Crystal  Symmetry  Case  Method  Remark  Result
uncovered (111) face of In2O3 in its bixbyite form  -  surface O atom (bonded to N of the adsorbate; 1.7 Å above the adsorbate-free surface's top heavy atom) beside reacted NF3 (split into NO (with O from the slab, on O) and 3 × F (on In)), coverage 0.56 × 10¹⁴ cm⁻²  r2SCAN ΔSCF on r2SCAN+rVV10 geometries  its lab check passed, but had no case like this; other products may be lower  O 1s CLS in the initial-state approximation, relative to the substrate peak 2.96 eV
pristine α-Al2O3(0001)  -  O atom (in Cl2OW; bonded to W) of reacted WOCl4 (split into Cl2OW (on Al and O) and 2 × Cl (on Al)), coverage 0.73 × 10¹⁴ cm⁻²  r2SCAN ΔSCF on r2SCAN+rVV10 geometries  not checked against measurements; other products may be lower  O 1s CLS in the initial-state approximation, relative to O bonded to W in isolated WOCl4 molecules -1.24 eV
pristine TiN(100)  -  O atom (bonded to C and Si) of intact adsorbed Si(OEt)4, coverage 0.86 × 10¹⁴ cm⁻²  r2SCAN ΔSCF on r2SCAN+rVV10 geometries  not checked against measurements  initial-state part of the O 1s shift (relative to O bonded to C and Si in gaseous Si(OEt)4, after adding the adsorbate-free surface's work function) -0.10 eV
hydroxyl-covered hexagonal La2O3(0001) bearing 10.0 OH groups per square nanometer  -  O atom (in HO2; bonded to H and O, and to La of the surface; donating an H bond to O) of the adsorbed product of the step OH* + H2O2 → OOH* + H2O, coverage 0.83 × 10¹⁴ cm⁻²  r2SCAN ΔSCF on r2SCAN+rVV10 geometries  not checked against measurements; one of several forms of this termination; the surface is metastable, as it has a lower form; the product may have lower forms  initial-state contribution to the O 1s core-level shift relative to O bonded to H and O in gaseous H2O2 -1.60 eV
SiO2 on (111)-oriented Si  -  O atom (bonded to 2 Si at 1.62 to 1.64 Å with an angle of 153°; 1.9 Å from the defect's centre; 1.0 Å into the amorphous SiO2 from the interface) at a Si vacancy (charge -1; spin moment 1 μB; 0.9 Å into the Si from the interface) in a stack  PBEsol ΔSCF on HSE06 geometries  atoms' shifts narrowly missed their lab check; one small model of the interface; the carrier is trapped on other atoms nearby  initial-state contribution to the O 1s core-level shift relative to the same atom without the defect -0.36 eV; final-state contribution to the O 1s core-level shift relative to the same atom without the defect 0.16 eV
HfO2/SiO2/(001) Si heterostructure  -  O atom (bonded to 2 Si at 1.65 to 1.66 Å with an angle of 142°; 5.8 Å from the defect's centre; 0.1 Å into the Si from the Si/SiO2 interface at the channel's upper face) at interstitial H (charge 0; spin moment 1 μB; 1.4 Å into the amorphous SiO2 from the Si/SiO2 interface at the channel's upper face) in a stack  PBEsol ΔSCF on HSE06 geometries  atoms' shifts narrowly missed their lab check; one small model of the interface  initial-state contribution to the O 1s core-level shift relative to the same atom without the defect 0.01 eV; final-state contribution to the O 1s core-level shift relative to the same atom without the defect -0.03 eV
α-cristobalite SiO2(101) surface with 4.9 single silanol groups per nm²  -  O atom (in C9H17N2O3Ti; bonded to O and C; accepting an H bond from O) of the adsorbed product of the step O-Ti(C5H5)(NMe2)2* + O3 → O-Ti(NMe2)2(C5H5O3)* (earlier: TiCp(NMe2)3 binds at O-H and loses NMe2 as HNMe2), coverage 0.61 × 10¹⁴ cm⁻²  r2SCAN ΔSCF on r2SCAN+rVV10 geometries  not checked against measurements; the product may have lower forms  initial-state contribution to the O 1s core-level shift relative to O bonded to O in gas-phase O3 -0.32 eV
ordered Hf0.5Zr0.5O2  Pc  defect pair of Sr incorporated on the Hf sublattice and Y incorporated on the Zr sublattice, polar orthorhombic phase, Hf and Zr in alternate (001) planes, charge -1, atom: O with 1 O at 1.49 Å, 1 Hf at 2.08 Å, 1 Y at 2.24 Å and 1 Sr at 2.64 Å, 2.2 Å from the defect  r2SCAN ΔSCF  such values missed their lab check  initial-state component of the oxygen 1s XPS chemical shift, referenced to the same crystallographic site in the defect-free host 2.68 eV
Ge(001)–GeO2 interface model 2  -  O atom (bonded to 2 Ge at 1.75 Å with an angle of 123°; 3.7 Å from the defect's centre; 1.8 Å into the amorphous GeO2 from the interface) at a Ge dangling bond (backed by three Ge) (charge 0; spin moment 1 μB; at the interface) in a stack  PBEsol ΔSCF on HSE06 geometries  atoms' shifts narrowly missed their lab check; one small model of the interface  initial-state contribution to the O 1s core-level shift relative to the same atom without the defect -0.11 eV; final-state contribution to the O 1s core-level shift relative to the same atom without the defect -0.04 eV